Calculated properties

IrVGe (F-43m, No. 216) / r2SCAN+rVV10 / volume 16.1 Å³ per atom
HoAlB4 (Cmmm) / r²SCAN (remark: 4f moments left out) / net moment 0.00 μB per atom
TiSrN2 (P4/nmm, No. 129) / r2SCAN with the gap of HSE06, with independent particles / film's extinction coefficient k at 248 nm 1.19 / film's refractive index n at 248 nm 2.62
TiFe2O5 (Cmcm, No. 63) / r2SCAN+U / bulk modulus 189 GPa
CaFeB4 (Pbam) / r²SCAN / energy of formation -0.35 eV per atom
W15Te6Se14S10 (P-6, No. 174) / r²SCAN / computed Kane energy of the transition across the least direct gap 0.00 eV
SnIrHf (P-62c, No. 190) / r²SCAN / density 14.33 g/cm³ / energy above competing phases 19 meV/atom / cohesive energy 6.36 eV/atom / states at Fermi level 0.40 per eV per atom
MgSi11C11(0001) slab (P3m1, No. 156) / GGA-PBEsol (remark: may be polar) / surface energy 1.84 J/m²
Ta2WRe (Cmmm) / r²SCAN / energy of formation -0.18 eV per atom
BeCo3Si4 (C2/m, No. 12) / r²SCAN / bulk modulus 199 GPa
CdCu2GeTe3S (Cm, No. 8) / r2SCAN+rVV10 / lattice thermal conductivity in its best direction at 300 K by the Boltzmann equation in r2SCAN 4.30 W/(m K)
InSmS3 (Pnma, No. 62) / HSE06+D3 / energy of formation -1.57 eV per atom
Cs2Sn5Si3B16N16F24 (P1) / HSE / computed band gap 5.21 eV
GeTa8TeO25 (I-4, No. 82) / HSE / energy of formation -2.59 eV per atom
BeMg19Se20 (P3m1, No. 156) / HSE / computed least direct gap 1.41 eV
marcasite-type RuTe2 / r2SCAN with the gap of HSE06, with independent particles / film's extinction coefficient k at 365 nm 2.66 / film's refractive index n at 365 nm 4.36
Li19Cu2Zn3Si8 (P-4) / r²SCAN / width of the clear window above the lowest plasmon 0.50 eV / width of the hyperbolic range of photon energy 0.00 eV / chroma C* 32 / lightness L* 51 / redness a* -8 / yellowness b* -31
SnGa2CdAs4 (I-42m, No. 121) / r2SCAN+rVV10 / bulk modulus 65 GPa
Pt3Ni3Fe2 (Im-3m, No. 229) / r²SCAN / net moment 1.28 μB per atom
AlBe2LiGe4S8Cl8 (C2, No. 5) / r²SCAN / density 2.43 g/cm³ / energy above competing phases 22 meV/atom / cohesive energy 3.66 eV/atom
NaTaO2 (P63/mmc) / r²SCAN / bulk modulus 172 GPa
Be2Ni3Si4 (Imm2, No. 44) / PBEsol with the coupling to phonons / Sommerfeld coefficient γ 11.90 mJ/(mol K²)
Hf6O (P-31c, No. 163) / r²SCAN / energy of formation -0.86 eV per atom
BiSnCs(110) slab (Cmc2_1, No. 36) / r²SCAN / ionization potential 2.80 eV
Ac2O3 (C2/m), temperature: 300 / r²SCAN / lattice thermal conductivity in its best direction at 300 K by the Boltzmann equation in r2SCAN 1.99 W/(m K) / mean lattice thermal conductivity with one isotope of each element at 300 K by the Boltzmann equation in r2SCAN 1.62 W/(m K) / share of the heat-carrying phonons' scattering that is by four-phonon collisions at 300 K by the Boltzmann equation in r2SCAN 21.1 % / free path beyond which half of the heat is carried at 300 K by the Boltzmann equation in r2SCAN 6.9 nm / lattice thermal conductivity along a at 300 K by the Boltzmann equation in r2SCAN 1.31 W/(m K) / lattice thermal conductivity along b at 300 K by the Boltzmann equation in r2SCAN 1.99 W/(m K)
Re2TaTi(11-20) slab (R-3m, No. 166) / r²SCAN / surface energy 3.27 J/m²
B3 AlP / PBEsol, with the gap widened to HSE06's / electronic permittivity with the gap widened to HSE06's 7.3 / static permittivity with the gap widened to HSE06's 9.5
Fe3CoS4 (P-42m, No. 111), double counting: fixed, bands: r2scan, kelvin: 600, wavelength: 5000 / r2SCAN+DMFT at 600 K with no U on the anions and a fixed double counting, paramagnetic, from the conductivity under 0.5 eV (remark: as a metal, which may be false) / plasma energy of the conductivity under 0.5 eV by DMFT 2.63 eV
cubic perovskite ZrBaO3, wavelength: 243, thickness: 2000, diameter: 80, bias: 5, gap: HSE06, bands: semilocal / AMSET (on r2SCAN's bands) / mobility of electrons in the photodiode 44.8 cm²/(V s) / mobility of holes in the photodiode 6.9 cm²/(V s)
Bi4As4O11S (P1) / r2SCAN+D4 / bulk modulus 31 GPa
MgGeP2 (P-4m2), (112) surface / r²SCAN / ionization potential 5.37 eV
LiNiGa2 (Fm-3m) / r2SCAN+rVV10, from the optical spectrum / plasma energy of the free electrons 7.29 eV